DFT results

HSE gives NaLi₃S₂O₈ (space group P-3, trigonal) a theoretical band gap of 7.94 eV.
r²SCAN predicts that NiTeO₄ (space group P2₁/c, monoclinic) has a maximum atomic magnetic moment μ_max of 1.64 μ_B, a magnetization of 0.00 T and a magnetic energy difference ΔE = E_other − E_FM (lowest-energy other order) of -31 meV per magnetic atom.
r2SCAN+rVV10 gives Rb2Si3Cl14 (space group P-42m) a total magnetic moment per atom of 0.00 μ_B/atom.
GGA-PBE gives La3URu4 (space group I-43m) a ρ of 9.92 g/cm3, a decomposition energy ΔE_d (compound minus competing phases) of 236 meV/atom, an E_coh per atom of 5.79 eV atom⁻¹ and a density of states at the Fermi level of 0.92 per eV per atom.